Relaxed structures from a DFT study of these cases:
- an O vacancy with added N near the interface of amorphous SiO2 on monolayer MoS2
- an O vacancy near the interface of amorphous SiO2 on monolayer MoS2

They can include metastable forms and reference structures, such as a clean host or a free molecule. Learned potentials proposed many of the starting structures, and made any amorphous part.

A periodic cell (H8Mo16NO85S32Si41, charge +1), relaxed in r2SCAN+rVV10:
183
Lattice="12.6898 0 0 0 10.9897 0 0 0 22.2049" pbc="T T T"
S 5.626 2.746 1.611
S 8.8 2.737 1.6
S 11.98 2.741 1.595
S 2.458 2.751 1.611
S 0.88 5.493 1.611
S 4.042 5.491 1.62
S 7.209 5.481 1.606
S 10.39 5.486 1.598
S 2.47 8.238 1.643
S 5.623 8.24 1.607
S 8.801 8.239 1.596
S 11.976 8.232 1.611
S 0.875 10.983 1.615
S 4.036 10.988 1.616
S 7.205 10.986 1.604
S 10.39 10.975 1.594
Mo 10.39 1.82 3.149
Mo 7.219 7.32 3.145
Mo 8.795 10.064 3.147
Mo 0.873 1.831 3.162
Mo 4.041 1.834 3.165
Mo 7.216 1.827 3.158
Mo 2.457 4.574 3.174
Mo 5.628 4.572 3.167
Mo 8.803 4.568 3.152
Mo 11.975 4.575 3.152
Mo 0.867 7.319 3.168
Mo 4.053 7.318 3.177
Mo 10.381 7.316 3.15
Mo 2.456 10.077 3.181
Mo 5.624 10.072 3.165
Mo 11.974 10.065 3.16
S 0.862 0.004 4.722
S 4.047 0.009 4.717
S 2.452 2.74 4.721
S 5.634 2.743 4.718
S 8.81 2.737 4.706
S 11.975 2.748 4.681
S 0.864 5.487 4.721
S 4.049 5.486 4.73
S 7.223 5.491 4.708
S 10.382 5.488 4.699
S 2.458 8.236 4.726
S 5.649 8.235 4.71
S 8.795 8.23 4.699
S 11.963 8.231 4.713
S 7.218 10.986 4.709
S 10.373 10.975 4.683
O 11.063 1.399 7.094
H 4.396 8.54 7.421
O 4.512 9.493 7.392
H 10.674 0.645 7.553
O 10.833 4.013 7.641
N 0.623 2.882 7.73
H 11.937 6.939 7.72
H 10.149 8.313 7.667
O 9.608 9.124 7.661
O 11.008 6.7 7.799
O 7.125 9.852 7.936
Si 11.641 2.642 7.987
Si 5.602 10.097 8.443
O 5.268 0.674 8.6
Si 10.756 5.3 8.632
Si 8.355 9.099 8.69
O 3.1 2.149 8.809
Si 1.529 2.369 9.079
O 7.944 7.595 9.107
O 9.256 5.349 9.209
O 5.503 3.132 9.41
Si 4.551 1.836 9.461
O 6.548 5.448 9.472
O 0.883 0.951 9.648
O 11.342 2.297 9.571
O 11.949 5.169 9.708
Si 7.967 6.147 9.797
O 5.52 9.335 9.859
O 8.701 9.882 10.052
O 3.991 5.095 10.215
O 1.272 3.492 10.261
Si 5.491 4.507 10.256
O 11.158 10.794 10.331
Si 12.117 1.113 10.374
O 1.61 6.088 10.382
Si 0.546 4.892 10.644
O 3.707 7.626 10.607
O 4.404 1.505 11.036
Si 3.103 6.194 10.989
Si 4.506 8.934 11.041
Si 9.669 10.738 10.99
O 9.079 1.264 11.089
O 3.422 10.111 11.27
O 8.068 6.093 11.411
O 5.824 4.371 11.84
O 12.428 1.494 11.918
O 10.524 5.984 11.965
Si 3.719 0.492 12.089
O 9.104 3.678 12.159
O 0.152 4.993 12.229
Si 8.569 2.157 12.343
O 6.945 2.147 12.382
Si 9.11 5.298 12.353
O 5.411 8.723 12.37
O 0.696 10.084 12.448
O 9.705 10.109 12.49
O 2.339 1.144 12.606
O 3.09 5.987 12.603
O 12.501 7.609 12.705
Si 0.806 0.677 12.82
Si 11.859 6.133 12.866
Si 6.027 3.307 13.035
O 4.749 0.088 13.279
Si 0.656 8.785 13.41
Si 5.753 9.824 13.524
O 7.28 10.318 13.48
O 2.18 8.249 13.643
O 9.033 1.338 13.684
O 4.627 2.791 13.673
Si 8.831 10.703 13.74
O 8.852 5.598 13.908
Si 2.743 6.762 13.983
O 6.846 3.925 14.3
O 0.404 0.893 14.362
O 11.395 5.988 14.416
O 1.561 6.027 14.842
O 0.017 9.296 14.826
O 4.103 6.854 14.873
O 5.496 9.132 14.95
Si 9.897 6.045 15.052
O 9.342 10.088 15.128
Si 4.033 2.869 15.185
O 2.782 3.858 15.182
O 9.326 7.482 15.517
Si 0.241 10.754 15.513
O 3.549 1.419 15.698
Si 4.776 7.978 15.819
Si 6.737 3.7 15.902
Si 1.762 4.843 15.936
O 5.16 3.462 16.203
Si 9.231 8.92 16.235
O 9.915 5.014 16.298
O 11.734 0.244 16.445
O 7.562 2.373 16.367
O 0.469 3.967 16.418
O 1.605 10.722 16.376
O 3.617 8.685 16.706
O 7.35 4.936 16.766
Si 2.638 0.854 16.906
O 5.893 7.409 16.869
O 7.838 9.149 17.063
O 10.503 8.949 17.22
O 2.399 5.478 17.295
O 9.57 1.128 17.537
Si 8.823 4.922 17.489
O 1.841 2.058 17.629
Si 11.13 0.859 17.802
Si 8.325 2.109 17.784
Si 0.574 3.068 17.791
Si 6.642 8.427 17.911
O 3.591 0.096 17.967
O 11.931 2.23 18.148
Si 3.821 9.487 18.1
O 8.915 3.535 18.316
O 9.13 6.15 18.474
O 5.416 9.354 18.495
H 6.711 0.828 18.692
O 12.631 8.535 18.747
Si 11.119 9.124 18.7
O 7.311 1.547 18.913
Si 2.076 5.272 18.885
O 0.945 4.095 18.992
O 11.234 10.729 18.987
O 2.7 8.906 19.117
O 7.373 7.836 19.231
H 4.005 4.237 19.306
O 1.504 6.612 19.557
Si 8.852 7.26 19.614
Si 1.298 8.212 19.585
O 3.431 4.901 19.694
O 10.062 8.351 19.68
O 8.799 6.615 21.102
O 0.98 8.745 21.087
H 8.101 5.974 21.259
H 1.75 8.867 21.65

A periodic cell (H8Mo16NO85S32Si41, charge +2, net moment 1 μB), relaxed in r2SCAN+rVV10:
183
Lattice="12.6898 0 0 0 10.9897 0 0 0 22.2049" pbc="T T T"
S 2.417 2.731 1.541
S 5.588 2.727 1.547
S 8.759 2.721 1.54
S 11.936 2.725 1.532
S 0.837 5.476 1.54
S 7.169 5.467 1.548
S 10.347 5.471 1.538
S 5.585 8.223 1.543
S 8.76 8.224 1.539
S 11.933 8.214 1.544
S 0.835 10.966 1.546
S 4 10.969 1.544
S 7.168 10.969 1.542
S 10.345 10.961 1.531
S 4.003 5.475 1.551
S 2.429 8.217 1.56
Mo 0.83 1.815 3.091
Mo 4 1.814 3.093
Mo 7.176 1.81 3.095
Mo 10.348 1.803 3.084
Mo 2.415 4.556 3.098
Mo 5.585 4.555 3.1
Mo 8.762 4.554 3.09
Mo 11.934 4.559 3.085
Mo 0.831 7.307 3.092
Mo 4.007 7.305 3.105
Mo 7.178 7.306 3.084
Mo 10.339 7.301 3.087
Mo 8.755 10.05 3.087
Mo 11.932 10.047 3.087
Mo 2.418 10.051 3.1
Mo 5.583 10.055 3.097
S 2.413 2.725 4.644
S 5.59 2.724 4.647
S 8.77 2.721 4.641
S 11.934 2.731 4.614
S 0.826 5.472 4.643
S 7.18 5.474 4.641
S 10.345 5.472 4.635
S 5.601 8.222 4.64
S 8.756 8.217 4.636
S 11.928 8.218 4.639
S 0.825 10.971 4.642
S 4.002 10.977 4.641
S 7.175 10.968 4.644
S 10.341 10.958 4.62
S 4.004 5.47 4.654
S 2.417 8.221 4.653
O 10.975 1.406 7.102
O 4.516 9.522 7.339
H 10.629 0.618 7.537
H 4.291 8.594 7.452
O 10.907 4.03 7.638
O 9.591 9.118 7.626
N 0.611 2.724 7.72
H 10.144 8.317 7.651
O 11.051 6.71 7.819
H 11.961 7.018 7.894
O 7.116 9.84 7.915
Si 11.584 2.608 8.015
Si 5.595 10.091 8.428
O 5.28 0.67 8.619
Si 10.78 5.311 8.648
Si 8.345 9.087 8.673
O 3.105 2.126 8.851
Si 1.544 2.34 9.142
O 7.958 7.575 9.084
O 9.268 5.332 9.188
O 5.508 3.131 9.431
Si 4.572 1.827 9.496
O 6.559 5.435 9.489
O 0.85 0.931 9.637
O 11.32 2.284 9.594
O 11.964 5.166 9.727
Si 7.981 6.135 9.794
O 5.488 9.288 9.814
O 8.69 9.87 10.033
O 1.262 3.487 10.264
Si 5.506 4.501 10.29
O 4.005 5.088 10.254
O 11.137 10.776 10.334
Si 12.091 1.089 10.397
O 1.623 6.072 10.405
Si 0.552 4.89 10.68
O 3.698 7.618 10.651
Si 3.111 6.18 11.032
Si 4.512 8.928 11.044
Si 9.642 10.721 10.993
O 9.061 1.25 11.092
O 4.43 1.502 11.069
O 3.439 10.117 11.267
O 8.098 6.091 11.404
O 12.431 1.471 11.929
O 5.846 4.364 11.873
O 10.543 5.969 11.979
Si 3.728 0.486 12.111
O 9.107 3.668 12.156
O 0.161 4.979 12.259
O 6.947 2.137 12.416
Si 8.57 2.148 12.355
Si 9.124 5.288 12.36
O 5.446 8.743 12.352
O 0.711 10.068 12.469
O 9.684 10.087 12.487
O 2.339 1.144 12.593
O 3.082 5.963 12.641
O 12.517 7.597 12.732
Si 0.815 0.661 12.838
Si 11.868 6.125 12.894
Si 6.036 3.3 13.074
O 4.736 0.074 13.312
Si 0.67 8.774 13.44
Si 5.763 9.821 13.535
O 7.28 10.339 13.5
O 9.061 1.329 13.686
O 4.628 2.8 13.713
O 2.193 8.235 13.672
Si 8.838 10.698 13.75
O 8.857 5.589 13.913
Si 2.748 6.747 14.023
O 6.864 3.904 14.34
O 0.425 0.886 14.379
O 11.397 5.981 14.439
O 1.566 6.026 14.895
O 4.116 6.832 14.9
O 5.521 9.1 14.946
O 0.032 9.295 14.852
Si 9.895 6.032 15.067
O 9.355 10.074 15.131
Si 4.048 2.866 15.234
O 2.83 3.894 15.279
O 9.32 7.466 15.537
Si 0.245 10.755 15.537
O 3.528 1.419 15.721
Si 4.798 7.962 15.832
Si 6.767 3.665 15.941
Si 1.776 4.86 16.008
Si 9.235 8.911 16.241
O 5.198 3.403 16.255
O 9.919 4.994 16.306
O 11.723 0.254 16.449
O 7.616 2.349 16.4
O 1.59 10.732 16.429
O 0.494 3.96 16.477
O 3.64 8.686 16.708
O 7.363 4.907 16.809
Si 2.641 0.854 16.947
O 5.912 7.399 16.889
O 7.848 9.151 17.074
O 10.513 8.941 17.223
O 2.368 5.526 17.377
Si 8.845 4.901 17.511
O 9.587 1.089 17.633
O 1.869 2.059 17.699
Si 11.158 0.839 17.836
Si 8.353 2.095 17.833
Si 0.593 3.061 17.848
Si 6.659 8.422 17.927
O 3.604 0.084 17.992
Si 3.834 9.474 18.109
O 11.957 2.207 18.196
O 8.955 3.522 18.35
O 9.158 6.135 18.488
O 5.425 9.335 18.52
H 6.692 0.869 18.722
O 12.667 8.483 18.717
Si 11.157 9.088 18.688
O 7.314 1.564 18.956
Si 2.071 5.271 18.964
O 11.315 10.688 19.004
O 0.942 4.091 19.057
O 2.699 8.885 19.11
O 7.407 7.838 19.244
H 4.024 4.256 19.305
Si 8.883 7.253 19.616
Si 1.314 8.189 19.607
O 3.436 4.875 19.747
O 1.516 6.595 19.701
O 10.105 8.332 19.691
O 8.819 6.597 21.107
O 1.014 8.73 21.126
H 8.177 5.887 21.194
H 0.86 9.678 21.182

A periodic cell (H8Mo16NO85S32Si41, charge +3), relaxed in r2SCAN+rVV10:
183
Lattice="12.6898 0 0 0 10.9897 0 0 0 22.2049" pbc="T T T"
S 8.887 2.647 1.508
S 2.541 2.656 1.506
S 5.716 2.652 1.51
S 12.058 2.651 1.509
S 0.956 5.402 1.506
S 4.128 5.401 1.513
S 7.295 5.395 1.519
S 10.473 5.399 1.509
S 2.551 8.143 1.518
S 5.715 8.149 1.51
S 12.054 8.141 1.513
S 8.886 8.154 1.518
S 0.959 10.896 1.512
S 4.129 10.895 1.503
S 7.299 10.894 1.512
S 10.469 10.891 1.507
Mo 0.955 1.74 3.058
Mo 4.127 1.738 3.053
Mo 7.301 1.734 3.061
Mo 10.471 1.732 3.06
Mo 2.539 4.485 3.056
Mo 5.708 4.481 3.063
Mo 8.888 4.48 3.057
Mo 12.058 4.485 3.056
Mo 0.956 7.236 3.054
Mo 4.131 7.232 3.065
Mo 7.304 7.232 3.057
Mo 10.465 7.229 3.059
Mo 2.545 9.978 3.057
Mo 5.71 9.982 3.061
Mo 8.883 9.979 3.064
Mo 12.059 9.975 3.052
S 5.712 2.648 4.609
S 8.889 2.65 4.607
S 2.542 2.653 4.607
S 12.06 2.653 4.603
S 0.954 5.402 4.606
S 4.125 5.397 4.612
S 7.302 5.397 4.607
S 10.471 5.396 4.604
S 5.72 8.149 4.606
S 8.884 8.144 4.612
S 12.058 8.146 4.607
S 2.542 8.15 4.611
S 0.956 10.895 4.604
S 4.126 10.904 4.6
S 7.298 10.895 4.612
S 10.476 10.888 4.598
O 10.46 1.482 7.265
H 4.392 8.576 7.379
O 4.523 9.528 7.371
H 10.351 0.55 7.497
O 11.057 4.018 7.667
H 11.974 6.974 7.709
H 10.184 8.448 7.702
O 9.627 9.242 7.74
O 11.052 6.705 7.784
O 7.12 9.86 7.965
N 0.382 2.094 8.071
Si 11.321 2.511 8.147
Si 5.592 10.089 8.465
Si 10.821 5.329 8.646
O 5.242 0.666 8.668
Si 8.337 9.093 8.724
O 3.072 2.114 8.98
O 8.001 7.545 9.032
O 9.298 5.298 9.154
Si 1.566 2.452 9.266
O 0.544 1.071 9.4
O 5.487 3.149 9.459
O 6.572 5.424 9.486
Si 4.599 1.826 9.572
O 11.074 2.363 9.752
O 11.978 5.225 9.762
Si 8.008 6.112 9.765
O 5.504 9.29 9.856
O 8.604 9.801 10.147
Si 5.514 4.524 10.321
O 4.008 5.11 10.296
O 1.227 3.542 10.36
O 11.026 10.786 10.425
Si 11.85 1.158 10.489
O 1.642 6.111 10.459
O 3.72 7.638 10.727
Si 0.532 4.987 10.757
O 4.467 1.522 11.142
Si 3.131 6.204 11.1
Si 4.536 8.952 11.097
Si 9.522 10.682 11.103
O 8.967 1.22 11.18
O 3.464 10.15 11.298
O 8.12 6.083 11.373
O 12.506 1.496 11.892
O 5.856 4.386 11.9
O 10.537 5.962 12.009
Si 3.747 0.502 12.173
O 9.087 3.666 12.198
O 0.152 5.033 12.328
Si 8.524 2.162 12.441
Si 9.109 5.294 12.379
O 5.463 8.789 12.41
O 6.908 2.16 12.514
O 0.71 10.081 12.482
O 2.336 1.17 12.584
O 9.632 10.081 12.597
O 3.079 5.969 12.702
O 12.476 7.636 12.762
Si 0.832 0.66 12.868
Si 11.831 6.168 12.957
Si 6.003 3.349 13.138
O 4.702 0.087 13.403
Si 0.653 8.792 13.475
Si 5.745 9.842 13.622
O 7.246 10.402 13.599
O 2.172 8.246 13.696
O 9.056 1.357 13.761
O 4.584 2.852 13.752
O 8.817 5.632 13.917
Si 8.804 10.73 13.862
Si 2.726 6.762 14.081
O 0.394 0.91 14.383
O 6.82 3.963 14.399
O 11.345 6.037 14.49
O 1.526 6.061 14.94
O 0.009 9.333 14.872
O 4.086 6.851 14.964
O 5.505 9.098 15.016
Si 9.831 6.07 15.099
O 9.317 10.113 15.238
Si 4.004 2.91 15.28
O 2.781 3.931 15.312
O 9.249 7.499 15.57
Si 0.214 10.79 15.568
O 3.492 1.456 15.753
Si 4.769 7.972 15.909
Si 6.719 3.71 16.002
Si 1.733 4.894 16.059
O 5.148 3.448 16.302
O 9.852 5.017 16.321
Si 9.192 8.923 16.322
O 1.563 10.772 16.446
O 11.689 0.289 16.471
O 7.569 2.392 16.451
O 0.452 3.992 16.522
O 3.609 8.711 16.764
O 7.31 4.95 16.871
Si 2.612 0.888 16.985
O 5.874 7.412 16.972
O 7.814 9.16 17.164
O 10.491 8.93 17.274
O 2.332 5.555 17.424
Si 8.803 4.94 17.55
O 9.553 1.131 17.654
O 1.836 2.091 17.734
Si 11.121 0.869 17.864
Si 8.321 2.136 17.878
Si 0.558 3.09 17.893
O 3.573 0.113 18.026
Si 6.619 8.435 18.015
O 11.924 2.231 18.232
Si 3.801 9.504 18.165
O 8.924 3.564 18.393
O 9.133 6.188 18.502
O 5.387 9.358 18.591
Si 11.122 9.111 18.744
H 6.686 0.893 18.793
O 12.631 8.509 18.786
O 7.296 1.603 19.012
Si 2.04 5.297 19.014
O 11.271 10.716 19.028
O 0.908 4.117 19.102
O 2.66 8.924 19.162
O 7.368 7.849 19.331
H 3.989 4.272 19.363
Si 8.857 7.271 19.665
Si 1.285 8.214 19.663
O 3.403 4.899 19.797
O 1.487 6.621 19.753
O 10.061 8.37 19.751
O 8.832 6.556 21.131
H 8.297 5.757 21.16
O 1.002 8.758 21.186
H 0.912 9.715 21.242

A periodic cell (H8Mo16NO85S32Si41, net moment 1 μB), relaxed in HSE06+D3(BJ):
183
Lattice="12.6898 0 0 0 10.9897 0 0 0 22.2049" pbc="T T T"
S 10.27 0.048 1.519
S 0.748 0.056 1.528
S 3.918 0.057 1.52
S 7.092 0.055 1.52
S 2.333 2.81 1.52
S 5.513 2.805 1.52
S 8.685 2.799 1.518
S 11.857 2.803 1.518
S 3.922 5.547 1.528
S 7.097 5.543 1.526
S 10.277 5.547 1.526
S 0.754 5.554 1.527
S 5.51 8.295 1.526
S 8.688 8.303 1.525
S 11.85 8.293 1.532
S 2.346 8.295 1.561
Mo 0.753 1.888 3.06
Mo 3.924 1.892 3.051
Mo 7.098 1.886 3.057
Mo 10.27 1.883 3.054
Mo 2.338 4.634 3.067
Mo 5.509 4.631 3.062
Mo 8.689 4.627 3.058
Mo 11.857 4.635 3.058
Mo 0.746 7.379 3.071
Mo 3.93 7.372 3.069
Mo 7.107 7.379 3.055
Mo 10.266 7.379 3.064
Mo 2.337 10.14 3.069
Mo 5.507 10.135 3.058
Mo 8.678 10.126 3.057
Mo 11.854 10.127 3.064
S 10.256 0.047 4.582
S 0.747 0.062 4.605
S 3.922 0.074 4.591
S 7.093 0.057 4.595
S 2.341 2.799 4.597
S 5.51 2.799 4.596
S 8.687 2.796 4.596
S 11.855 2.808 4.578
S 0.746 5.546 4.607
S 3.927 5.542 4.606
S 7.103 5.546 4.593
S 10.267 5.543 4.594
S 2.339 8.3 4.604
S 5.523 8.292 4.581
S 8.679 8.296 4.598
S 11.849 8.296 4.605
H 4.883 8.938 6.699
O 11.119 1.341 7.112
H 11.783 6.664 7.175
O 4.631 9.663 7.278
H 10.741 0.542 7.486
O 10.928 3.959 7.685
H 10.226 8.312 7.71
N 0.677 2.75 7.767
O 11.023 6.633 7.759
O 9.699 9.124 7.756
Si 11.656 2.556 8.021
O 7.204 9.844 7.992
Si 5.665 10.101 8.429
Si 10.82 5.268 8.633
Si 8.422 9.081 8.74
O 5.359 0.656 8.771
O 3.152 2.1 8.922
Si 1.585 2.317 9.173
O 8.02 7.574 9.154
O 9.338 5.33 9.255
O 5.535 3.14 9.488
O 6.629 5.417 9.526
Si 4.614 1.828 9.568
O 11.378 2.231 9.607
O 0.918 0.903 9.694
O 12.001 5.151 9.729
Si 8.044 6.125 9.827
O 5.476 9.22 9.765
O 8.732 9.856 10.119
O 1.297 3.468 10.296
Si 5.555 4.515 10.323
O 4.075 5.139 10.289
Si 12.153 1.061 10.421
O 1.664 6.047 10.431
O 11.196 10.748 10.408
Si 0.582 4.873 10.674
O 3.675 7.645 10.776
Si 4.55 8.942 11.034
Si 9.7 10.71 11.047
O 9.125 1.241 11.146
Si 3.136 6.18 11.071
O 4.462 1.553 11.154
O 3.512 10.154 11.279
O 8.134 6.07 11.443
O 5.877 4.366 11.91
O 12.486 1.448 11.957
O 10.576 5.983 12
Si 3.78 0.496 12.157
O 9.182 3.663 12.204
O 0.184 4.974 12.256
O 5.532 8.785 12.315
Si 8.636 2.15 12.394
Si 9.173 5.283 12.384
O 7.018 2.159 12.45
O 0.78 10.047 12.509
O 9.734 10.09 12.547
O 2.388 1.119 12.672
O 3.095 5.917 12.676
O 12.553 7.592 12.753
Si 0.86 0.642 12.868
Si 11.907 6.12 12.896
Si 6.09 3.307 13.103
O 4.779 0.06 13.354
Si 0.716 8.751 13.467
Si 5.818 9.816 13.534
O 7.324 10.358 13.542
O 9.108 1.334 13.731
O 2.22 8.186 13.718
O 4.703 2.78 13.757
Si 8.88 10.706 13.792
O 8.91 5.585 13.936
Si 2.781 6.702 14.053
O 0.432 0.863 14.398
O 6.907 3.921 14.369
O 11.446 5.972 14.443
O 1.623 5.977 14.945
O 4.159 6.799 14.908
O 5.576 9.044 14.917
O 0.079 9.273 14.875
Si 9.952 6.037 15.078
O 9.382 10.08 15.173
Si 4.118 2.849 15.27
O 2.865 3.83 15.282
O 9.384 7.475 15.529
Si 0.304 10.73 15.555
O 3.642 1.401 15.785
Si 4.848 7.934 15.824
Si 6.816 3.679 15.966
Si 1.836 4.799 16.038
O 5.248 3.434 16.28
O 9.976 5.01 16.321
Si 9.271 8.901 16.264
O 7.648 2.354 16.418
O 1.683 10.711 16.384
O 11.812 0.211 16.504
O 0.549 3.912 16.508
O 3.703 8.674 16.691
O 7.429 4.909 16.829
O 5.953 7.367 16.88
Si 2.711 0.815 16.964
O 7.871 9.116 17.076
O 10.529 8.932 17.254
O 2.459 5.428 17.399
Si 8.909 4.901 17.531
O 9.649 1.098 17.584
O 1.912 2.001 17.706
Si 8.417 2.092 17.831
Si 11.202 0.813 17.861
Si 0.651 3.011 17.878
Si 6.694 8.377 17.932
O 3.643 0.031 18.018
Si 3.874 9.422 18.117
O 12.009 2.174 18.219
O 9.025 3.511 18.34
O 9.218 6.123 18.509
O 5.463 9.285 18.523
O 12.682 8.486 18.705
Si 11.173 9.075 18.725
H 6.839 0.801 18.792
O 7.406 1.552 18.967
Si 2.121 5.232 18.988
O 11.293 10.675 19.03
O 1.019 4.029 19.08
O 2.742 8.806 19.085
O 7.439 7.789 19.236
H 3.978 4.134 19.582
O 1.51 6.571 19.615
Si 1.324 8.172 19.59
Si 8.91 7.219 19.654
O 10.127 8.301 19.703
O 3.463 4.902 19.825
O 0.97 8.779 21.035
O 8.836 6.579 21.124
H 8.039 6.124 21.401
H 1.616 8.685 21.742

A periodic cell (H8Mo16NO85S32Si41, charge -1), relaxed in HSE06+D3(BJ):
183
Lattice="12.6898 0 0 0 10.9897 0 0 0 22.2049" pbc="T T T"
S 0.749 0.03 1.602
S 3.914 0.029 1.597
S 7.089 0.027 1.591
S 10.268 0.019 1.587
S 2.33 2.78 1.597
S 5.507 2.774 1.594
S 8.683 2.768 1.587
S 11.858 2.773 1.588
S 0.753 5.521 1.599
S 3.916 5.516 1.601
S 7.095 5.512 1.59
S 10.274 5.517 1.592
S 2.341 8.269 1.628
S 5.504 8.268 1.594
S 8.686 8.275 1.59
S 11.849 8.263 1.599
Mo 0.75 1.862 3.137
Mo 3.918 1.863 3.128
Mo 7.097 1.858 3.128
Mo 10.269 1.854 3.123
Mo 2.334 4.602 3.143
Mo 5.507 4.602 3.131
Mo 8.687 4.597 3.124
Mo 11.854 4.604 3.128
Mo 0.743 7.348 3.14
Mo 3.926 7.343 3.138
Mo 7.104 7.349 3.117
Mo 10.263 7.349 3.128
Mo 2.333 10.11 3.144
Mo 5.504 10.105 3.13
Mo 8.677 10.096 3.124
Mo 11.852 10.098 3.131
S 5.523 8.259 4.649
S 0.741 0.034 4.681
S 3.92 0.043 4.668
S 7.093 0.028 4.665
S 10.257 0.019 4.652
S 2.334 2.77 4.681
S 5.509 2.772 4.669
S 8.688 2.768 4.667
S 11.85 2.779 4.651
S 0.741 5.515 4.68
S 3.925 5.513 4.677
S 7.103 5.518 4.66
S 10.262 5.515 4.661
S 2.335 8.268 4.675
S 8.675 8.264 4.66
S 11.845 8.267 4.671
H 4.854 8.772 6.856
O 10.805 1.497 7.143
H 11.89 6.752 7.336
H 10.942 0.574 7.352
O 4.601 9.554 7.35
N 0.64 2.717 7.675
O 10.875 3.994 7.665
H 10.178 8.209 7.69
O 9.645 9.024 7.682
O 11.04 6.665 7.772
Si 11.71 2.603 7.957
O 7.184 9.847 7.976
Si 5.654 10.114 8.438
Si 10.825 5.273 8.622
O 5.31 0.675 8.668
Si 8.409 9.078 8.71
O 3.128 2.155 8.826
Si 1.518 2.362 9.01
O 7.952 7.602 9.188
O 9.34 5.389 9.251
Si 4.551 1.841 9.481
O 5.531 3.122 9.456
O 6.633 5.404 9.506
O 11.404 2.279 9.584
O 0.971 0.945 9.742
O 11.995 5.188 9.729
Si 8.033 6.139 9.824
O 5.52 9.329 9.84
O 8.784 9.877 10.055
O 4.073 5.126 10.246
O 1.335 3.475 10.268
Si 5.548 4.497 10.28
Si 12.189 1.131 10.389
O 1.663 6.072 10.403
O 11.237 10.793 10.395
Si 0.603 4.853 10.62
O 3.729 7.631 10.689
Si 3.143 6.184 11.011
Si 4.545 8.943 11.041
Si 9.739 10.737 10.992
O 9.118 1.25 11.115
O 4.42 1.514 11.067
O 3.464 10.108 11.309
O 8.115 6.067 11.445
O 5.866 4.359 11.874
O 12.461 1.489 11.963
O 10.57 5.988 11.986
Si 3.753 0.494 12.108
O 9.176 3.665 12.2
O 0.204 4.988 12.22
Si 8.637 2.148 12.362
O 7.016 2.155 12.431
Si 9.171 5.285 12.368
O 5.489 8.753 12.352
O 0.758 10.072 12.491
O 9.733 10.095 12.495
O 3.124 5.953 12.628
O 2.388 1.123 12.678
O 12.541 7.606 12.73
Si 0.845 0.674 12.835
Si 11.921 6.117 12.852
Si 6.091 3.311 13.065
O 4.796 0.093 13.293
Si 0.705 8.77 13.431
Si 5.801 9.834 13.518
O 7.325 10.33 13.525
O 9.099 1.326 13.703
O 4.709 2.787 13.732
O 2.212 8.206 13.684
Si 8.884 10.696 13.741
O 8.922 5.585 13.928
Si 2.789 6.726 14.001
O 6.904 3.942 14.33
O 0.433 0.879 14.382
O 11.468 5.966 14.412
O 1.641 5.982 14.896
O 4.159 6.834 14.874
O 5.532 9.119 14.933
O 0.081 9.279 14.855
Si 9.98 6.036 15.051
O 9.399 10.074 15.128
Si 4.13 2.854 15.242
O 2.87 3.822 15.261
O 9.415 7.473 15.518
Si 0.316 10.738 15.522
O 3.671 1.406 15.773
Si 4.832 7.963 15.803
Si 6.823 3.701 15.925
Si 1.843 4.81 15.992
Si 9.292 8.908 16.229
O 5.257 3.453 16.252
O 10 5.018 16.307
O 1.7 10.713 16.349
O 7.656 2.374 16.376
O 11.838 0.214 16.495
O 0.555 3.928 16.472
O 3.683 8.656 16.706
O 7.442 4.926 16.793
O 5.955 7.389 16.842
Si 2.721 0.819 16.934
O 7.89 9.123 17.044
O 10.544 8.952 17.233
O 2.463 5.446 17.354
O 9.661 1.118 17.538
Si 8.92 4.913 17.502
O 1.914 2.005 17.669
Si 11.211 0.83 17.832
Si 8.423 2.104 17.786
Si 0.66 3.024 17.837
Si 6.703 8.393 17.894
O 3.643 0.038 18.002
Si 3.876 9.43 18.113
O 12.014 2.194 18.191
O 9.022 3.521 18.312
O 9.223 6.126 18.495
O 5.473 9.301 18.495
H 6.838 0.806 18.723
O 0.002 8.524 18.716
Si 11.175 9.1 18.707
O 7.412 1.548 18.916
Si 2.131 5.248 18.94
O 1.036 4.04 19.04
O 11.282 10.701 19.013
O 2.752 8.832 19.105
O 7.442 7.798 19.201
H 4.01 4.176 19.503
O 1.514 6.582 19.573
Si 8.911 7.232 19.63
Si 1.333 8.184 19.594
O 10.126 8.316 19.676
O 3.48 4.926 19.77
O 8.839 6.608 21.107
O 0.981 8.746 21.058
H 8.046 6.161 21.405
H 1.611 8.62 21.775
